compound & space group & case & method & remark & result & measured \\
\hline
Be$_7$CdS$_5$Se$_3$ & No. 156 & (0001) biaxial strain, ε = +0.5% & HSE06 hybrid DFT & - & calculated smallest valence-to-conduction band gap at the same k-point 3.052 eV & - \\
Al$_7$P$_2$As$_3$Sb$_2$ & No. 160 & (10-10) biaxial strain, ε = +1.5% & DFT (PBEsol) & doubtful: the gap is so narrow that the bands may be crossed or inverted & calculated smallest valence-to-conduction band gap at the same k-point 0.333 eV & - \\
GaCuSi$_2$O$_6$ & No. 155 & - & r2SCAN meta-GGA & - & calculated smallest valence-to-conduction band gap at the same k-point 0.502 eV & - \\
Al$_2$BP$_3$ & No. 156 & (0001) biaxial strain, ε = -1.5% & DD-PBE0 & - & calculated smallest valence-to-conduction band gap at the same k-point 2.058 eV & - \\
AlScN$_2$ & No. 26 & +1.5% [010] uniaxial strain, lateral dimensions fixed & HSE06 hybrid DFT & - & calculated smallest valence-to-conduction band gap at the same k-point 3.300 eV & - \\
Ca2MgO3 & Immm & at 4.5 GPa & DFT (PBEsol) & - & calculated smallest valence-to-conduction band gap at the same k-point 4.490 eV & - \\
ZnBeLi$_2$Sb$_2$ & No. 115 & - & DFT (PBEsol) & - & calculated smallest valence-to-conduction band gap at the same k-point 0.797 eV & - \\
SnAu$_2$MgTe$_4$ & No. 82 & - & HISS+SOC & - & calculated smallest valence-to-conduction band gap at the same k-point 0.445 eV; directionally averaged hole effective mass (harmonic mean) 0.114 m0 & - \\
orthorhombic Cu$_2$GeSe$_3$ & No. 44 & (010) biaxial strain, ε = +0.5% & HSE12s & doubtful & calculated smallest valence-to-conduction band gap at the same k-point 0.302 eV & unstrained Cu2GeSe3 (Imm2): band gap = 0.78 eV (direct) \\
AlB$_2$N$_3$ & No. 8 & -2% uniaxial deformation along [100] & vdW-DF-cx & - & calculated smallest valence-to-conduction band gap at the same k-point 3.172 eV & - \\
La4N2S3 & C2/c & -3% uniaxial strain along [010] & PBEsol+D3(BJ) & - & calculated smallest valence-to-conduction band gap at the same k-point 1.808 eV & - \\
Ag$_2$SrSiSe$_4$ & No. 121 & in the BaAg$_2$SiSe$_4$ lattice & TASK & - & calculated smallest valence-to-conduction band gap at the same k-point 2.221 eV & - \\
MoSc$_2$O$_6$ & No. 121 & - & B1WC & - & calculated smallest valence-to-conduction band gap at the same k-point 4.799 eV & - \\
Li$_2$ThSr$_2$Te$_5$ & No. 12 & - & HSE06 hybrid DFT & - & calculated smallest valence-to-conduction band gap at the same k-point 1.728 eV; directionally averaged hole effective mass (harmonic mean) 0.422 m0 & - \\
Hg$_2$Cd$_3$S$_4$Te & No. 44 & (100) biaxial strain, ε = -3% & HISS+SOC & - & calculated smallest valence-to-conduction band gap at the same k-point 0.998 eV; energy relative to the unstrained structure 13.83 meV per atom; mean in-plane stress σ$_∥$ (positive = tensile) -2.738 GPa & - \\
WIn$_6$O$_{12}$ & No. 148 & -3.6% uniaxial deformation along [0001] & HSE06 hybrid DFT & - & calculated smallest valence-to-conduction band gap at the same k-point 3.853 eV & - \\
PbRaLi$_2$Se$_4$ & No. 121 & - & HISS & - & calculated smallest valence-to-conduction band gap at the same k-point 2.124 eV; directionally averaged hole effective mass (harmonic mean) 0.776 m0; G$_H$ 16.38 GPa; polycrystalline Young's modulus (Hill) 42.22 GPa; c$_{11}$ 59.15 GPa; c$_{12}$ 28.44 GPa & - \\
Be$_2$HgCd$_2$Te$_5$ & No. 160 & - & HSE06 hybrid DFT & - & calculated smallest valence-to-conduction band gap at the same k-point 1.468 eV & - \\
CdCuAgSiSe$_4$ & No. 82 & in the AgCuZnSiSe$_4$ lattice & SCAN0 & - & calculated smallest valence-to-conduction band gap at the same k-point 2.561 eV & - \\
InAlWO₆ & P3̄1c & ε_biax = +1% in the (0001) plane & LC-ωPBE & doubtful: the run may have ended in a false, metastable or unconverged electronic or spin state & calculated smallest valence-to-conduction band gap at the same k-point 10.23 eV & - \\
NbBiSr$_2$O$_6$ & No. 12 & - & optB86b-vdW & - & calculated smallest valence-to-conduction band gap at the same k-point 2.045 eV & - \\
NbLiO$_2$ & No. 194 & +3% uniaxial deformation along [11-20] & MN12-SX & - & calculated smallest valence-to-conduction band gap at the same k-point 2.200 eV & - \\
LiCsTeO$_4$ & No. 216 & - & AM05 & - & calculated smallest valence-to-conduction band gap at the same k-point 2.933 eV & - \\
Mg$_2$STe & No. 160 & (0001) biaxial strain, ε = +4.5% & HSE12 & - & calculated smallest valence-to-conduction band gap at the same k-point 2.737 eV & - \\
BeCd$_2$MgSe$_4$ & No. 6 & in the MgCd$_2$BeS$_4$ lattice & HSE06 hybrid DFT & - & calculated smallest valence-to-conduction band gap at the same k-point 2.705 eV & - \\
OsTeSe & Pmn21 & - & HSE06 hybrid DFT & - & calculated smallest valence-to-conduction band gap at the same k-point 1.697 eV & - \\
NaH$_2$I & No. 11 & - & r2SCAN+D4 & - & calculated smallest valence-to-conduction band gap at the same k-point 5.213 eV & - \\
InAgTe$_2$ & No. 115 & - & HSE06 hybrid DFT & - & calculated smallest valence-to-conduction band gap at the same k-point 0.663 eV & InAgTe2 (I-42d): smallest direct gap = 1.12 eV (300 K, absorption) \\
SnLi$_4$SiS$_6$ & No. 8 & - & HSE06 hybrid DFT & - & calculated smallest valence-to-conduction band gap at the same k-point 3.663 eV & - \\
GaScLi$_2$Te$_4$ & No. 82 & - & HSE06 hybrid DFT & - & calculated smallest valence-to-conduction band gap at the same k-point 2.477 eV & - \\
CdRb$_2$F$_2$I$_2$ & No. 139 & (001) biaxial strain, ε = -1% & rev-vdW-DF2 & - & calculated smallest valence-to-conduction band gap at the same k-point 2.227 eV & - \\
HgMg$_2$N$_2$ & No. 12 & - & r2SCANh & - & calculated smallest valence-to-conduction band gap at the same k-point 2.505 eV & - \\